Calculations on a (0001)-oriented Nb3Se4 surface (P6_3/m, No. 176) (5.1 Å film) with MS0 yield a density of states within about 0.2 eV of the Fermi level of 0.463 states/eV per atom.
With vdW-DF3-opt1, we obtain for Nb5Mo4Co (P4/mmm, No. 123) a density of states within about 0.2 eV of the Fermi level of 0.795 states/eV per atom.
With r²SCAN+SOC, we obtain for YTaGe (P4/nmm, No. 129) a density of states within about 0.2 eV of the Fermi level of 0.925 states/eV per atom.
Calculations on LiSrZnF6 (P312) with HSE12s yield a density of states within about 0.2 eV of the Fermi level of 0.955 states/eV per atom.